Simulation summary

r²SCAN on HSE06 geometries predicts that Ba on Hf's site next to Nb on Hf's site in monoclinic HfO2 (P21/c) (charge -2, spin 1/2, about C1 symmetry, nucleus: O with 1 Nb at 2.06 Å and 2 Hf at 2.07 to 2.13 Å, 2.06 Å from the atom with the most spin) has a quadrupole coupling eQVzz/h of ¹⁷O of 1.84 MHz and a net spin on the atom (in its Voronoi cell) of 0.034 electrons.

r²SCAN on HSE06 geometries gives the (Ge_Al–Mg_Al) defect complex in alpha-aluminum oxide (R-3c, #167) (charge +1, spin 1/2, about C1 symmetry, nucleus: O with 4 Al at 1.86 to 1.97 Å, 2.45 Å from the atom with the most spin) (remark: HSE06, which gave the structure, may spread the hole too far) a quadrupole coupling eQVzz/h of ¹⁷O of 2.43 MHz and a net spin on the atom (in its Voronoi cell) of 0.085 electrons.